formation of [WO2Cl2(OH)2]²⁻(aq) and H⁺(aq) from [WO2Cl2(OH)(H2O)]⁻(aq) / ωB97M-V/SMD//B3LYP-D4 with 12 explicit outer waters plus a DLPNO-CCSD(T) correction found without them (remark: the same calculation in ωB97M-V/SMD missed its lab check; the method's mean absolute error on like measurements is 1.9 log units) / acid ionization constant (pK_a) at 25 °C 4.3
loss of H⁺ from C4H6O6 to give C4H5O6⁻ in water, ligand, in any protonation state: L-tartrate / PBE0-D3(BJ)/SMD//B3LYP-D4 with 12 explicit outer waters (remark: the method's mean absolute error on like measurements is 1.6 log units) / acid ionization constant (pK_a) at 25 °C 1.0
formation of [TeOF6]²⁻(aq) and H⁺(aq) from [TeF6(OH)]⁻(aq) / ωB97M-V/SMD//B3LYP-D4 with no outer waters and a literature proton hydration energy (remark: this method missed its lab check; the method's mean absolute error on like measurements is 4.1 log units) / acid ionization constant (pK_a) at 25 °C 1.7 / standard Gibbs free energy of reaction at 25 °C 9.6 kJ/mol
dissociation of aqueous [WO2(C2H4NO2)(OH)(H2O)] into H⁺ and [WO2(C2H4NO2)(OH)2]⁻, ligand, in any protonation state: glycinate / ωB97M-V/SMD//B3LYP-D4 with 12 explicit outer waters (remark: this method missed its lab check; the method's mean absolute error on like measurements is 1.6 log units) / acid ionization constant (pK_a) at 25 °C 2.2 / standard Gibbs free energy of reaction at 25 °C 12.6 kJ/mol
dissociation of aqueous [Zr(C2H3O2)(OH)3(H2O)2] into H⁺ and [Zr(C2H3O2)(OH)4(H2O)]⁻, ligand, in any protonation state: acetate / r2SCAN-D4/SMD//B3LYP-D4 with 12 explicit outer waters (remark: the same calculation in ωB97M-V/SMD missed its lab check; the method's mean absolute error on like measurements is 2.6 log units) / acid ionization constant (pK_a) at 25 °C 5.9
the aqueous equilibrium C6H7NO6²⁻ ⇌ C6H6NO6³⁻ + H⁺, ligand, in any protonation state: nitrilotriacetate / r2SCAN-D4/SMD//B3LYP-D4 with 12 explicit outer waters (remark: the method's mean absolute error on like measurements is 2.0 log units) / acid ionization constant (pK_a) at 25 °C 11.8
aqueous-phase deprotonation [Mn(HO2)(H2O)5]²⁺ → [Mn(O2)(H2O)4]⁺ + H⁺ + H2O, ligand, in any protonation state: peroxide / PBE0-D3(BJ)/SMD//B3LYP-D4 with 12 explicit outer waters (remark: the same calculation in ωB97M-V/SMD missed its lab check; the method's mean absolute error on like measurements is 2.2 log units; spin-contaminated) / acid ionization constant (pK_a) at 25 °C 1.0
aqueous equilibrium [Cu(C6H5O7)(H2O)3]⁻ ⇌ [Cu(C6H5O7)(OH)(H2O)]²⁻ + H2O + H⁺, ligand, in any protonation state: citrate / PBE0-D3(BJ)/SMD//B3LYP-D4 with no outer waters and a literature proton hydration energy (remark: the same calculation in ωB97M-V/SMD missed its lab check; the method's mean absolute error on like measurements is 4.1 log units) / acid ionization constant (pK_a) at 25 °C 10.0
dissociation of aqueous [CrCl3(H2O)3] into H⁺ and [CrCl3(OH)(H2O)2]⁻ / LC-ωPBE-D3(BJ)/SMD//B3LYP-D4 with no outer waters and a literature proton hydration energy (remark: the same calculation in ωB97M-V/SMD missed its lab check; the method's mean absolute error on like measurements is 4.1 log units) / acid ionization constant (pK_a) at 25 °C 8.0
H2O uptake by the [Ge(C6H4O2)(OH)3]⁻ anion in aqueous solution yielding the [Ge(C6H4O2)(OH)4]²⁻ dianion and H⁺, ligand, in any protonation state: catecholate / ωB97M-V/C-PCM//B3LYP-D4 with no outer waters and a literature proton hydration energy (remark: the same calculation in ωB97M-V/SMD missed its lab check) / acid ionization constant (pK_a) at 25 °C 18.9
conversion of [WO(C4H4O6)(OH)2(H2O)] to [WO2(C4H4O6)(OH)]⁻ in water by H⁺ dissociation coupled with H2O elimination, ligand, in any protonation state: L-tartrate / ωB97M-V/SMD//B3LYP-D4 with no outer waters and a literature proton hydration energy (remark: this method missed its lab check; the method's mean absolute error on like measurements is 4.1 log units) / acid ionization constant (pK_a) at 25 °C -3.1 / standard Gibbs free energy of reaction at 25 °C -17.8 kJ/mol
[Al(NO3)(H2O)5]²⁺(aq) ⇌ [Al(NO3)(OH)(H2O)4]⁺(aq) + H⁺(aq), ligand, in any protonation state: nitrate / PBE0-D3(BJ)/SMD//B3LYP-D4 with no outer waters and a literature proton hydration energy (remark: the same calculation in ωB97M-V/SMD missed its lab check; the method's mean absolute error on like measurements is 4.1 log units) / acid ionization constant (pK_a) at 25 °C 0.0
the aqueous equilibrium C4H15N3²⁺ ⇌ C4H14N3⁺ + H⁺, ligand, in any protonation state: diethylenetriamine / DLPNO-CCSD(T)/CBS//B3LYP-D4 plus ωB97M-V/SMD solvation with no outer waters and a literature proton hydration energy (remark: the same calculation in ωB97M-V/SMD missed its lab check; the method's mean absolute error on like measurements is 3.2 log units) / acid ionization constant (pK_a) at 25 °C 7.5
dissociation of aqueous [GaCl3(H2O)] into H⁺ and [GaCl3(OH)]⁻ / PBE0-D3(BJ)/SMD//B3LYP-D4 with no outer waters and a literature proton hydration energy (remark: the same calculation in ωB97M-V/SMD missed its lab check; the method's mean absolute error on like measurements is 4.1 log units) / acid ionization constant (pK_a) at 25 °C -1.4
loss of H⁺ from C6H8O7 to give C6H7O7⁻ in water, ligand, in any protonation state: citrate / ωB97M-V/C-PCM//B3LYP-D4 with no outer waters and a literature proton hydration energy (remark: the same calculation in ωB97M-V/SMD missed its lab check) / acid ionization constant (pK_a) at 25 °C 4.7
the aqueous equilibrium [Fe(NH3)(H2O)5]²⁺ ⇌ [Fe(NH3)(OH)(H2O)3]⁺ + H2O + H⁺ / PBE0-D3(BJ)/SMD//B3LYP-D4 with 12 explicit outer waters (remark: the same calculation in ωB97M-V/SMD missed its lab check; the method's mean absolute error on like measurements is 2.2 log units) / acid ionization constant (pK_a) at 25 °C 5.9
[IrCl(H2O)5]²⁺(aq) ⇌ [IrCl(OH)(H2O)4]⁺(aq) + H⁺(aq) / ωB97M-V/SMD//B3LYP-D4 with 12 explicit outer waters (remark: this method missed its lab check; the method's mean absolute error on like measurements is 1.6 log units) / acid ionization constant (pK_a) at 25 °C 3.8 / standard Gibbs free energy of reaction at 25 °C 21.7 kJ/mol
reaction [Pd(OH)3(H2O)3]⁺(aq) ⇌ [Pd(OH)4(H2O)2](aq) + H⁺(aq) / ωB97M-V/C-PCM//B3LYP-D4 with no outer waters and a literature proton hydration energy (remark: the same calculation in ωB97M-V/SMD missed its lab check) / acid ionization constant (pK_a) at 25 °C -0.4
dissociation of aqueous C5H10NO2⁺ into H⁺ and C5H9NO2, ligand, in any protonation state: L-prolinate / r2SCAN-D4/SMD//B3LYP-D4 with no outer waters and a literature proton hydration energy (remark: the same calculation in ωB97M-V/SMD missed its lab check; the method's mean absolute error on like measurements is 3.4 log units) / acid ionization constant (pK_a) at 25 °C 1.7
formation of [AsO2(OH)]²⁻(aq) and H⁺(aq) from [AsO(OH)2]⁻(aq) / PBE0-D3(BJ)/SMD//B3LYP-D4 with no outer waters and a literature proton hydration energy (remark: the same calculation in ωB97M-V/SMD missed its lab check; the method's mean absolute error on like measurements is 4.1 log units) / acid ionization constant (pK_a) at 25 °C 24.5
the aqueous equilibrium [WO2(HPO4)(OH)(H2O)2]⁻ ⇌ [WO2(HPO4)(OH)2(H2O)]²⁻ + H⁺, ligand, in any protonation state: phosphate / ωB97M-V/SMD//B3LYP-D4 with no outer waters and a literature proton hydration energy (remark: this method missed its lab check; the method's mean absolute error on like measurements is 4.1 log units) / acid ionization constant (pK_a) at 25 °C 3.0 / standard Gibbs free energy of reaction at 25 °C 17.1 kJ/mol
reaction [Sn(OH)3(H2O)3]⁺(aq) ⇌ [Sn(OH)4(H2O)2](aq) + H⁺(aq) / ωB97M-V/SMD//B3LYP-D4 with 12 explicit outer waters (remark: this method missed its lab check; the method's mean absolute error on like measurements is 1.6 log units; a structure keeps a stray imaginary mode) / acid ionization constant (pK_a) at 25 °C 4.0 / standard Gibbs free energy of reaction at 25 °C 23.0 kJ/mol
the aqueous equilibrium [PO2(OH)2]⁻ ⇌ [PO3(OH)]²⁻ + H⁺ / PBE0-D3(BJ)/SMD//B3LYP-D4 with no outer waters and a literature proton hydration energy (remark: the same calculation in ωB97M-V/SMD missed its lab check; the method's mean absolute error on like measurements is 4.1 log units) / acid ionization constant (pK_a) at 25 °C 14.0
aqueous deprotonation with ligand loss [Cu(C6H5O2)(H2O)3]⁺ → [Cu(C6H4O2)(H2O)2] + H2O + H⁺, ligand, in any protonation state: catecholate / LC-ωPBE-D3(BJ)/SMD//B3LYP-D4 with no outer waters and a literature proton hydration energy (remark: the same calculation in ωB97M-V/SMD missed its lab check; the method's mean absolute error on like measurements is 4.1 log units; a ligand is largely a radical, so the oxidation state is only formal) / acid ionization constant (pK_a) at 25 °C 4.7